{"compound": "4H-SiC", "system": "substitutional Ca on the Si site, quasicubic silicon position in the 4H lattice, net charge +1, spin magnetic moment 3 μ_B", "method": "HSE06", "remark": "its small supercell probably lowers the symmetry; from a small supercell, whose images affect the defect strongly", "calcium–carbon distance for the 3 closest carbon neighbors [Å]": 2.23, "force constant k of the Ca–C stretch (3 nearest C atoms) [eV/Å²]": 7.9, "distance between Ca and its 4th closest C neighbour [Å]": 2.30, "bond-stretching force constant k between Ca and its 4th closest C atom [eV/Å²]": 6.1}